DFT results

PBEsol predicts that Zn2SnSe4 [I-4] (under 6 GPa) (remark: doubtful) has a static dielectric constant of 12.7. PBEsol gives Lu2Si2O7 [C2/m] (at 4 GPa) a static dielectric constant of 8.9. r2SCAN predicts that BaHfP2O8 [C2/m] (+1.5% strain along [001], no Poisson relaxation) has a static dielectric constant of 13.4. PBEsol gives SrClBr [R-3m] a static dielectric constant of 8.2. r2SCAN gives SnCd4Se5 [I-4] (biaxially strained by +3% in the (001) plane, cell otherwise fixed) a static dielectric constant of 12.6. PBEsol gives CsScCdBr6 [P312] a static dielectric constant of 7.8. PBEsol gives Na3AsS4 [Pmn21] a static dielectric constant of 6.0. PBEsol predicts that Ba2HfPtO6 [Fm-3m] has a static dielectric constant of 19.1. r2SCAN predicts that ordered Cs0.5Rb0.5InBr3 [Cm] has a static dielectric constant of 5.3. PBEsol gives CsNaCdTe2 [I-4m2] (remark: doubtful) a static dielectric constant of 12.2. r2SCAN gives AlPS2Te2 [P1] a static dielectric constant of 10.2. r²SCAN+D3(BJ)-ATM predicts that Rb2KTcO4 [I-4] (at 10 GPa) has a static dielectric constant of 6.3.